DFT results

compound  case  theory  remark  mean O 1s ΔBE (initial state, same atoms, defective minus defect-free) [eV]
InGaZnO$_4$ in a low-density amorphous state at 5.24 g/cm³  13 O atoms (those within 4 Å of the defect) at an O vacancy holding one H (charge +1; as H on metal; the missing O was bonded to 2 In, 1 Ga and 1 Zn; nearest metals Ga at 1.8 Å, Zn at 2.0 Å, In at 2.5 Å, In at 3.1 Å and In at 3.7 Å)  DFT (r2SCAN)  not checked against measurements; a learned potential made the glass; without the cell's charged background, about 0.2 eV higher per unit of positive charge  -0.06